1. ZnTe (F-43m), Cr on Zn's site: r2SCAN+rVV10 with HSE06 band edges (remark: such peaks were too low in GaN; this method missed its lab check on levels) luminescence band maximum for radiative capture of a hole by the defect with charge -1 1.15 eV
2. triclinic ordered GeSe0.75S0.25 (#2), carbon atom occupying a germanium lattice site, ordered alloy, Wyckoff position 2i, coordinated by 3 Se at an average distance of 2.55 Å: r2SCAN+rVV10 with HSE06 band edges (remark: such peaks were too low in GaN) emission maximum assuming radiative electron capture by a center of charge +1 0.48 eV
3. orthorhombic disilicon dinitride oxide (#36), lanthanum atom occupying a silicon lattice site: r2SCAN with HSE06 band edges (remark: the carriers may be the host's own; such peaks were too low in GaN; this method missed its lab check on levels) emission maximum assuming radiative electron capture by a center of charge 0 2.98 eV
4. baddeleyite (zirconium dioxide), nickel atom occupying a zirconium lattice site: r2SCAN with HSE06 band edges (remark: such peaks were too low in GaN; this method missed its lab check on levels) emission maximum assuming radiative electron capture by a center of charge -1 2.31 eV
5. zincblende gallium antimonide (#216), chromium atom occupying a gallium lattice site: r2SCAN+rVV10 with HSE06 band edges (remark: an unsure finite-size correction; such peaks were too low in GaN; this method missed its lab check on levels) luminescence band maximum for radiative capture of a hole by the defect with charge -1 0.37 eV
6. zinc-blende AlP (F-43m), Ti on Al's site: r2SCAN with HSE06 band edges (remark: such peaks were too low in GaN; this method missed its lab check on levels) luminescence band maximum for radiative capture of a hole by the defect with charge 0 1.15 eV
7. zincblende Ge0.5Si0.5 (#216), iodine atom occupying a germanium lattice site: r2SCAN with HSE06 band edges (remark: such peaks were too low in GaN) emission maximum assuming radiative electron capture by a center of charge +2 0.70 eV
8. ferroelectric orthorhombic hafnia, strontium atom occupying a hafnium lattice site: r2SCAN with HSE06 band edges + a polaron self-interaction correction (remark: such peaks were too low in GaN) emission maximum assuming radiative electron capture by a center of charge -1 3.39 eV
9. beta-silicon carbide, boron interstitial: r2SCAN with HSE06 band edges (remark: a lower state may be missing; an unsure finite-size correction; such peaks were too low in GaN) luminescence band maximum for radiative capture of a hole by the defect with charge +2 0.64 eV
10. monoclinic arsenic selenide (#12), germanium atom occupying an arsenic lattice site, Wyckoff position 4i, 6-fold coordinated by Se, average bond length 2.68 Å: r2SCAN+rVV10 with HSE06 band edges (remark: a charge may not be stable; such peaks were too low in GaN; this method missed its lab check on levels) emission maximum assuming radiative electron capture by a center of charge 0 0.36 eV
11. alpha-Al2O3 (R-3c), Sb on Al's site: r2SCAN with HSE06 band edges (remark: such peaks were too low in GaN) luminescence band maximum for radiative capture of a hole by the defect with charge 0 2.85 eV
12. 3R-molybdenum disulphide, antimony atom occupying a molybdenum lattice site: r2SCAN+rVV10 with HSE06 band edges (remark: such peaks were too low in GaN; this method missed its lab check on levels) emission maximum assuming radiative electron capture by a center of charge 0 1.08 eV
13. cubic magnesia (#225), chlorine interstitial: r2SCAN with HSE06 band edges (remark: a lower state may be missing; such peaks were too low in GaN) luminescence band maximum for radiative capture of a hole by the defect with charge -1 2.29 eV
14. cubic carbon (#227), substitutional magnesium dopant: r2SCAN with HSE06 band edges (remark: such peaks were too low in GaN) emission maximum assuming radiative electron capture by a center of charge 0 3.01 eV
15. h-boron nitride (#194), tungsten interstitial: r2SCAN+rVV10 with HSE06 band edges (remark: a lower state may be missing; such peaks were too low in GaN) emission maximum assuming radiative electron capture by a center of charge +1 2.53 eV
16. cubic scandia (#206), boron atom occupying a scandium lattice site, Wyckoff 24d, CN = 6 (O), d_avg = 2.12 Å: r2SCAN with HSE06 band edges + a polaron self-interaction correction (remark: such peaks were too low in GaN) emission maximum assuming radiative electron capture by a center of charge +1 3.37 eV
17. Pb2ZrTiO6 (R3m), As on O's site, on the 9b site with 1 Zr + 1 Ti + 1 Pb neighbours at a mean 2.19 Å: r2SCAN with HSE06 band edges (remark: such peaks were too low in GaN; this method missed its lab check on levels) emission maximum assuming radiative electron capture by a center of charge 0 1.47 eV
18. rhombohedral aluminium fluoride, chromium interstitial: r2SCAN with HSE06 band edges (remark: a lower state may be missing; an unsure finite-size correction; such peaks were too low in GaN) luminescence band maximum for radiative capture of a hole by the defect with charge +1 3.93 eV
19. antimonselite (antimony triselenide), gallium atom occupying an antimony lattice site, substitutional on Wyckoff letter c (multiplicity 4), selenium coordination number 5, mean neighbour distance 2.84 Å: r2SCAN+rVV10 with HSE06 band edges (remark: a lower state may be missing; such peaks were too low in GaN) luminescence band maximum for radiative capture of a hole by the defect with charge -2 0.42 eV
20. wurtzite BeO (P63mc), Co on Be's site: r2SCAN with HSE06 band edges (remark: such peaks were too low in GaN; this method missed its lab check on levels) luminescence band maximum for radiative capture of a hole by the defect with charge -1 5.33 eV
21. α-quartz SiO2 (P3221), Cr on Si's site: r2SCAN with HSE06 band edges (remark: such peaks were too low in GaN; this method missed its lab check on levels) luminescence band maximum for radiative capture of a hole by the defect with charge -1 3.65 eV
22. cubic calcium fluoride (#225), nitrogen interstitial: r2SCAN with HSE06 band edges (remark: a lower state may be missing; such peaks were too low in GaN) luminescence band maximum for radiative capture of a hole by the defect with charge -1 3.26 eV
23. A-type lanthana, vanadium atom occupying a lanthanum lattice site: r2SCAN with HSE06 band edges (remark: such peaks were too low in GaN; this method missed its lab check on levels) luminescence band maximum for radiative capture of a hole by the defect with charge +1 1.53 eV
24. HfZrO4 (P-1), Pb on Zr's site, an ordered alloy: r2SCAN with HSE06 band edges (remark: such peaks were too low in GaN) luminescence band maximum for radiative capture of a hole by the defect with charge -2 2.12 eV
25. ceria (CeO2) (Fm-3m), interstitial W: r2SCAN with HSE06 band edges (remark: a lower state may be missing; an unsure finite-size correction; a charge may not be stable; such peaks were too low in GaN) luminescence band maximum for radiative capture of a hole by the defect with charge +3 1.45 eV
26. anatase (titania), rhodium atom occupying a titanium lattice site: r2SCAN with HSE06 band edges (remark: such peaks were too low in GaN) emission maximum assuming radiative electron capture by a center of charge +1 1.47 eV
27. cubic BAs (F-43m), W on B's site: r2SCAN with HSE06 band edges (remark: such peaks were too low in GaN) luminescence band maximum for radiative capture of a hole by the defect with charge -1 1.07 eV
28. 2H-WS2 (P63/mmc), Si on S's site: r2SCAN+rVV10 with HSE06 band edges (remark: such peaks were too low in GaN) luminescence band maximum for radiative capture of a hole by the defect with charge -2 1.08 eV
29. C-type yttria, tantalum atom occupying an yttrium lattice site, Wyckoff 24d, CN = 6 (O), d_avg = 2.28 Å: r2SCAN with HSE06 band edges (remark: such peaks were too low in GaN) luminescence band maximum for radiative capture of a hole by the defect with charge 0 3.16 eV
30. monoclinic Al7BN8 (#8), tin atom occupying a boron lattice site, ordered phase of the alloy: r2SCAN with HSE06 band edges (remark: such peaks were too low in GaN; this method missed its lab check on levels) luminescence band maximum for radiative capture of a hole by the defect with charge -1 2.10 eV
31. monoclinic ordered Sc0.125Al0.875N (#8), carbon interstitial, ordered phase of the alloy: r2SCAN with HSE06 band edges (remark: a lower state may be missing; such peaks were too low in GaN) luminescence band maximum for radiative capture of a hole by the defect with charge 0 1.96 eV
32. diamond-cubic Ge (Fd-3m), interstitial Fe: r2SCAN with HSE06 band edges (remark: an unsure finite-size correction; a lower state may be missing; such peaks were too low in GaN; this method missed its lab check on levels) luminescence band maximum for radiative capture of a hole by the defect with charge 0 0.34 eV